Calculations on Al-terminated Cmmm Al2Ti(001) with a flat, clean surface (primitive surface cell, with the a axis shorter than b) with LAK + Boltzmann transport (remark: the same calculation in r2SCAN missed its lab check on pure metals) yield a diffuse scattering fraction 1 - p (0 for specular scattering) of 0.109, a ⟨Δρ·d⟩ per surface, average over current directions, thick film of 2.96 μΩ cm nm, a thickness-normalised excess resistivity Δρ·d for one surface of a thick film, current in the [100] direction of 2.52 μΩ cm nm, a thickness-normalised excess resistivity Δρ·d for one surface of a thick film, current in the [010] direction of 3.40 μΩ cm nm, an unrelaxed 1 − p, with p the Fuchs specularity parameter (0 for specular reflection) of 0.097 and a thickness-normalised excess resistivity Δρ·d for one surface of a thick film, 100% diffuse scattering of 27.05 μΩ cm nm.